Formula; Symmetry; System; Functional; Remark; Result
TaTe4 (tantalum tetratelluride); C2/c; substitutional gallium on the tantalum site (Ga_Ta), site fraction 1/6; PBEsol; -; computed gap between filled and empty levels 0.000 eV
BeLa3CrS7; P63; neutral S vacancy (site 1 of 3), 24-atom cell; PBEsol+SOC; not the ground state; computed gap between filled and empty levels 0.085 eV
In3Ga2AlP6; Pm; neutral phosphorus vacancy (V_P) (site 1 of 6), 24-atom simulation cell; HSE06; -; computed gap between filled and empty levels 0.000 eV
Pb4Se3Te; Cmmm; Bi substituting for Te, 1 in 4; PBEsol; -; computed gap between filled and empty levels 0.000 eV
MgAg2GeTe4; I-42m; neutral magnesium-on-silver antisite defect (Mg_Ag), 32-atom simulation cell; HSE06; -; computed gap between filled and empty levels 0.000 eV
Cd7S3SeTe3; Cm; substitutional iodine on the tellurium site (I_Te) (site 1 of 3), site fraction 1/9; HSE06; -; computed gap between filled and empty levels 0.000 eV
Mo4Cr2S4AsSe7; Cm; middle dopant pair; LDA; -; computed gap between filled and empty levels 0.000 eV
HgZn7S4Te4; P3m1; -; r²SCAN; -; computed gap between filled and empty levels 0.000 eV
MgHg3Se2Te2; Pmm2; substitutional aluminum on the mercury site (Al_Hg) (next to 2 Se and 2 Te), site fraction 1/12; PBEsol; -; computed gap between filled and empty levels 0.000 eV
Sb4Te3; R-3m; substitutional selenium on the tellurium site (Se_Te) (3-fold site), 8.33% Se-doped; HSE06; doubtful: the k-points may have missed a band edge, or a crossing of bands; computed gap between filled and empty levels 0.050 eV
sanmartinite (zinc tungsten oxide); -; substitutional phosphorus on the zinc site (P_Zn), site fraction 1/8; PBEsol; -; computed gap between filled and empty levels 0.076 eV
Rb2AuCl; R-3m; substitutional sulfur on the chlorine site (S_Cl), site fraction 1/7; DSH; -; "computed gap between filled and empty levels 2.705 eV; net spin moment of the cell 1 μB; largest spin moment on one atom 0.885 μB"
Zn2SnSi2O8; C2/m; neutral zinc-on-silicon antisite defect (Zn_Si), 26-atom simulation cell; DD-RSH-CAM; -; "computed gap between filled and empty levels 2.647 eV; net spin moment of the cell 2 μB; largest spin moment on one atom 0.850 μB"
SnSi2As4; P-42m; substitutional indium on the tin site (In_Sn), site fraction 1/4; r²SCAN; -; computed gap between filled and empty levels 0.000 eV
1T-TiS2; P-3m1; Br substituting for S, 25% Br; HLE16; -; computed gap between filled and empty levels 0.000 eV
AgTaCl6; R-3; neutral native chlorine interstitial (Cl_i), 32-atom simulation cell; revM06; -; "computed gap between filled and empty levels 2.249 eV; net spin moment of the cell 1 μB; largest spin moment on one atom 0.215 μB"
Ga5Al2As6Sb; R3m; neutral Sb interstitial, 42-atom cell; HISS; -; computed gap between filled and empty levels 0.000 eV
Sn3Ge3Si2; Pmm2; substitutional gallium on the tin site (Ga_Sn) (next to 4 Si), site fraction 1/12; mBEEF; -; computed gap between filled and empty levels 0.000 eV
Ag2Te3Mo3O16; C2; neutral O vacancy (site 3 of 8), 24-atom cell; GW (G0W0@r2SCAN); -; computed gap between filled and empty levels 1.930 eV
PbCd2ZnSe4; Cm; substitutional copper on the zinc site (Cu_Zn), site fraction 1/4; HSE06; doubtful: the run may have ended in a false, metastable or unconverged electronic or spin state; computed gap between filled and empty levels 0.000 eV
Na2TlAs; P2_1/m; neutral native sodium interstitial (Na_i), 32-atom simulation cell; HSE06; -; computed gap between filled and empty levels 0.000 eV
In2Ga2S3Se3; R3; substitutional zinc on the gallium site (Zn_Ga) (site 2 of 2), 25% Zn-doped; LDA; -; computed gap between filled and empty levels 0.000 eV
Pb2Sn3HgS6; P1; Al substituting for Sn (site 2 of 3), 1 in 9; HSE06; -; computed gap between filled and empty levels 0.000 eV
Sb2AsS2; C2/m; Zn substituting for S (3-fold site), 8.33% Zn; LDA; -; computed gap between filled and empty levels 0.116 eV